DFT results

Within GW (G0W0@PBE), Al<sub>5</sub>GaN<sub>6</sub> (space group R3) is found to have a calculated band gap of 5.14 eV.
MoTi (space group Cmmm) (strained +3.38% in shear between [100] and [010]) was studied in WC, where its calculated band gap equals 0.00 eV.
CaAgOF (space group P4/nmm) (on the lattice of PbAgOF) was studied in PBE0@PBE, where its calculated band gap equals 1.94 eV.
Within HSE06@PBE, AgNa<sub>3</sub>O (space group Pm-3m) is found to have a calculated band gap of 0.48 eV.
Al<sub>2</sub>YLaO<sub>6</sub> (space group P4/mmm) (+1.6% uniaxial deformation along [001], cell otherwise fixed) was studied in PBE0@PBE, where its calculated band gap equals 5.43 eV.
Within r2SCAN, MoW<sub>2</sub>Nb (space group Pm) (at 6 GPa) is found to have a calculated band gap of 0.00 eV.
AlGaCo<sub>8</sub>Y<sub>2</sub> (space group Cmmm) was studied in r2SCAN, where its calculated band gap equals 0.00 eV.
ordered In<sub>0.5</sub>Al<sub>1.5</sub>O<sub>3</sub> (space group R-3) (12% unlike-species pairs, R-3 ordering) was studied in PBE, where its calculated band gap equals 3.37 eV.